| crystal | space group | theory | result |
|---|---|---|---|
| Ga3Ag2Y3 | No. 63 | r2SCAN meta-GGA | nearest-neighbour Ga–Ga distance 2.55 Å; minimum Ag–Ga interatomic distance 2.60 Å; minimum Y–Ga interatomic distance 3.07 Å |
| CrB-type YbSi | - | r2SCAN meta-GGA | wavelength of the dip in reflectivity 620 nm; reflectivity at the dip 34 % |
| RuNi3V2 | No. 65 | r2SCAN meta-GGA | Vzz at the V nucleus 1.11 ×10²¹ V/m²; V-site field-gradient asymmetry parameter 0.87; modulus of the vanadium nuclear quadrupole coupling e²Qq/h 1.39 MHz; frequency of the uppermost V NQR line 0.274 MHz; Vzz at the Ru nucleus -4.96 ×10²¹ V/m²; Ru-site field-gradient asymmetry parameter 0.06 |
| AuPtNi2 | No. 129 | r2SCAN meta-GGA | unsigned on-site spin magnetic moment (Ni, w/ SOC) 0.79 Bohr magnetons; unsigned on-site spin magnetic moment (Pt, w/ SOC) 0.32 Bohr magnetons; total spin magnetic moment with spin-orbit coupling 1.75 μB per formula unit |
| AlInAu | No. 129 | r2SCAN meta-GGA | Drude plasma frequency 7.31 eV; rms electron group velocity at EF 12.2 ×10⁵ m/s; ρ0λ product 11.8 ×10⁻¹⁶ Ω m²; min. plasma freq. 6.76 eV; largest principal plasma frequency 7.57 eV; electrical resistivity times electron mean free path (ρ·λ) for transport along the best axis 11.1 ×10⁻¹⁶ Ω m² |
| Ni5MgSc6 | No. 65 | r2SCAN meta-GGA | optical dielectric constant (real part, 633 nm) 0.86; imaginary permittivity ε″ at 633 nm 8.0 |
| Ni4RbAs3 | No. 123 | r2SCAN meta-GGA | hyperbolic window width 0.62 eV; average interband dielectric loss factor ε″ over the 800–2500 nm band 17 |
| SnInMgY | No. 47 | r2SCAN meta-GGA | minimum Mg–In interatomic distance 3.20 Å; minimum Y–Sn interatomic distance 3.20 Å |
| NdMgPt | P-62m | r2SCAN meta-GGA | absorption cross section per particle volume (C_abs/V) for a small sphere immersed in water, 400 to 700 nm 23 μm²/μm³; absorption cross section per particle volume (C_abs/V) for a small sphere immersed in water, 700 to 1350 nm 6.2 μm²/μm³ |
| AgGdCaF6 | No. 174 | HSE06 hybrid DFT | calculated energy gap 5.56 eV |
| GaAu6Ba2Si2 | No. 166 | r2SCAN meta-GGA | average atomic basin volume of barium from Bader analysis 28.5 Å^3; average atomic basin volume of gold from Bader analysis 29.1 Å^3; average atomic basin volume of gallium from Bader analysis 14.7 Å^3; average atomic basin volume of silicon from Bader analysis 14.8 Å^3 |
| GaPtScGe | No. 38 | r2SCAN meta-GGA | average atomic basin volume of scandium from Bader analysis 11.4 Å^3; average atomic basin volume of platinum from Bader analysis 23.2 Å^3; average atomic basin volume of gallium from Bader analysis 15.1 Å^3; average atomic basin volume of germanium from Bader analysis 18.0 Å^3 |